Calculated properties

## the reaction MoO2F2* → MoOF2* + O* on Mo(110) precovered with 10.7 O per nm², 1.12 nm² cell
optB88-vdW//rev-vdW-DF2 results
remark: the same calculation in rev-vdW-DF2 missed its lab check on clean surfaces' barriers; the layer has a lower arrangement that the search missed; the barrier may be far too high, as the path may not begin at the reactant's lowest pose; the layer rearranges into a higher form than its reference, and a lower one may exist; the clean surface was searched harder than the layer
energy of the transition state less that on the clean surface, both relative to the gas: 2.31 eV

## cleavage of Ni(CH₂CHCH₂)₂* into Ni(CH₂CHCH₂)(CH₂CHCH)* + H* on a NiSi₂(111) slab terminated by Si and pre-covered by 5.2 CH₂CHCH₂ per nm², simulation cell of 1.15 nm² in the surface plane
r²SCAN+rVV10//rev-vdW-DF2 results
remark: the same calculation in rev-vdW-DF2 missed its lab check on clean surfaces' barriers; the layer has a lower arrangement that the search missed; the layer rearranges into a higher form than its reference, and a lower one may exist; the search may have missed a lower arrangement of the layer; it binds differently on the clean surface
energy of the transition state less that on the clean surface, both relative to the gas: 2.79 eV

## Si₃H₈* → SiH₃SiH₂* + SiH₃* on the (111) face of NiSi, Ni/Si-terminated, with 6.9 Cl nm⁻² preadsorbed, simulation cell of 1.16 nm² in the surface plane
optB88-vdW//rev-vdW-DF2 results
remark: the same calculation in rev-vdW-DF2 missed its lab check on clean surfaces' barriers; it binds differently on the clean surface
energy of the transition state less that on the clean surface, both relative to the gas: 1.43 eV

## the reaction H2O* → OH* + H* on Ru(0001) precovered with 1.3 dmpd per nm², 1.59 nm² cell, dmpd: 2,4-dimethylpentadienyl
r²SCAN+rVV10//rev-vdW-DF2 results
remark: the same calculation in rev-vdW-DF2 missed its lab check on clean surfaces' barriers; the clean surface's cell may differ in width
energy of the transition state less that on the clean surface, both relative to the gas: -0.10 eV